{"compound": "HfSe4Te", "space_group": "P2/m", "method": "r2SCAN+D3(BJ)", "E_form [eV atom⁻¹]": -0.76}